Computed values

compound & symmetry & case & theory & result \\
\hline
Pb5SnS4Se2 & P-3m1 & +1.2% biaxial strain in the (11-20) plane & r2SCAN+rVV10 & calculated band gap 0.30 eV \\
TiZrTa2N4 & Pmm2 & - & r2SCAN & density of states within about 0.2 eV of the Fermi level 0.345 states/eV per atom \\
ScLiTe2 & No. 160 & - & PBEsol & elastic constant C44 -1.49 GPa \\
HgScAu2Si2 & No. 187 & biaxially strained by +4.5% in the (0001) plane & WC & calculated band gap 0.00 eV \\
NaScSe2 & No. 164 & - & HSE06 & formation energy -1.79 eV/atom \\
Zr2N2Te & No. 194 & - & PBEsol & bulk modulus 143 GPa \\
PoCl & C2/m & - & rVV10 & shear modulus (Hill average) 10.80 GPa; Young's modulus (Hill average) 27.23 GPa; Poisson's ratio (Hill average) 0.261 \\
Li2PbS3 & No. 44 & - & PBEsol & lowest optical phonon at the zone centre (negative if imaginary) 71.45 cm⁻¹ \\
Rb2MgGeTe4 & I-42m & -1.6% biaxial strain in the (100) plane & B3LYP & calculated smallest direct gap 2.110 eV \\
InGa3As3N & No. 6 & ε_[001] = +3.6%, uniaxial & LDA & calculated band gap 0.00 eV \\
RbLiTeF6 & No. 149 & - & PET-MAD-S 1.6 (machine-learned potential) & elastic constant C11 27.87 GPa; elastic constant C12 38.78 GPa; elastic constant C13 18.02 GPa; elastic constant C33 36.23 GPa; elastic constant C44 13.74 GPa \\
NbPd & No. 123 & - & PBEsol+DMFT & largest lasting moment of a d shell in the paramagnet 0.104 μB; largest instantaneous moment of a d shell 1.760 μB; mass enhancement of the quasiparticles 1.125 \\